First-principles data

We ran DFT (PBE) on Ni4SiGe3 (space group Pm) and found that its shortest distance from Si to its first shell of neighbours is 2.281 Å and its longest distance from Si to its first shell of neighbours is 2.456 Å.

When Ni8Ge3Si5 (space group Pm) is calculated with DFT (PBEsol), the shortest distance from Si to its first shell of neighbours is 2.260 Å and the longest distance from Si to its first shell of neighbours is 2.730 Å.

We ran DFT (PBE) on silicon(IV) oxide (space group C2) and found that its shortest distance from Si to its first shell of neighbours is 1.616 Å and its longest distance from Si to its first shell of neighbours is 1.651 Å.

We ran DFT (PBEsol) on PdPt3Ni4Si8 (space group Pm) and found that its shortest distance from Si to its first shell of neighbours is 2.261 Å and its longest distance from Si to its first shell of neighbours is 2.837 Å.

We ran DFT (PBEsol) on lutetium disilicate (space group C2/m) and found that its shortest distance from Si to its first shell of neighbours is 1.634 Å and its longest distance from Si to its first shell of neighbours is 1.643 Å.

We ran DFT (PBEsol) on SiGe (space group P2_1/m) and found that its shortest distance from Si to its first shell of neighbours is 2.350 Å and its longest distance from Si to its first shell of neighbours is 2.406 Å.

We ran DFT (PBEsol) on SnSiO4 (space group P2_1) (at a pressure of 7.5 GPa) (remark: doubtful) and found that its shortest distance from Si to its first shell of neighbours is 1.656 Å.

When thortveitite-type scandium pyrosilicate is calculated with DFT (PBEsol), the shortest distance from Si to its first shell of neighbours is 1.619 Å and the longest distance from Si to its first shell of neighbours is 1.643 Å.

When GeSi3 (space group Cm) is calculated with DFT (PBEsol), the shortest distance from Si to its first shell of neighbours is 2.351 Å and the longest distance from Si to its first shell of neighbours is 2.410 Å.

When CoNi3Ge2Si2 (space group Pm) is calculated with DFT (PBE), the shortest distance from Si to its first shell of neighbours is 2.270 Å and the longest distance from Si to its first shell of neighbours is 2.793 Å.

We ran DFT (PBEsol) on GeSi3C (space group Cm) and found that its shortest distance from Si to its first shell of neighbours is 1.891 Å and its longest distance from Si to its first shell of neighbours is 2.375 Å.

We ran DFT (PBEsol) on In2GeSiO7 (space group Cm) and found that its shortest distance from Si to its first shell of neighbours is 1.613 Å and its longest distance from Si to its first shell of neighbours is 1.657 Å.

We ran DFT (PBE) on Ni4GeSi3 (space group Pm) and found that its shortest distance from Si to its first shell of neighbours is 2.281 Å and its longest distance from Si to its first shell of neighbours is 2.745 Å.

We ran DFT (PBEsol) on SnSi5Ge6 (space group Cm) and found that its shortest distance from Si to its first shell of neighbours is 2.375 Å and its longest distance from Si to its first shell of neighbours is 2.441 Å.

When GeSi2 (space group Cm) is calculated with DFT (PBE), the shortest distance from Si to its first shell of neighbours is 2.363 Å and the longest distance from Si to its first shell of neighbours is 2.438 Å.

We ran DFT (PBEsol) on W3Mo2Si10 (space group C2/m) and found that its shortest distance from Si to its first shell of neighbours is 2.578 Å and its longest distance from Si to its first shell of neighbours is 2.625 Å.

When HfTiGe2Si2 (space group C2) is calculated with DFT (PBEsol), the shortest distance from Si to its first shell of neighbours is 2.608 Å and the longest distance from Si to its first shell of neighbours is 3.321 Å.

When IrNi3Ge2Si2 (space group Pm) is calculated with DFT (PBE), the shortest distance from Si to its first shell of neighbours is 2.293 Å and the longest distance from Si to its first shell of neighbours is 2.774 Å.

We ran DFT (PBE) on SiSn (space group C2/c) and found that its shortest distance from Si to its first shell of neighbours is 2.385 Å and its longest distance from Si to its first shell of neighbours is 2.631 Å.

When Mg2SiGeO6 (space group Cm) is calculated with DFT (PBEsol), the shortest distance from Si to its first shell of neighbours is 1.634 Å and the longest distance from Si to its first shell of neighbours is 1.634 Å.

We ran DFT (PBEsol) on PtPd2NiSi4 (space group Pm) and found that its shortest distance from Si to its first shell of neighbours is 2.346 Å and its longest distance from Si to its first shell of neighbours is 2.844 Å.

We ran DFT (PBE) on RuCoNi2Si8 (space group P2/m) and found that its shortest distance from Si to its first shell of neighbours is 2.299 Å and its longest distance from Si to its first shell of neighbours is 2.960 Å.

We ran DFT (PBE) on TiTaSiGe (space group Cm) and found that its shortest distance from Si to its first shell of neighbours is 2.556 Å and its longest distance from Si to its first shell of neighbours is 2.836 Å.

When NbTi3C2Si2 (space group Pmm2) ((010) plane strained biaxially by +1%) is calculated with DFT (PBEsol) (remark: doubtful), the shortest distance from Si to its first shell of neighbours is 2.628 Å and the longest distance from Si to its first shell of neighbours is 2.992 Å.